{"compound": "NbS4W", "space_group": "Pm, monoclinic", "method": "r2SCAN meta-GGA", "remark": "doubtful: it includes the strain energy of another functional's geometry", "formation energy per atom [eV/atom]": -1.1}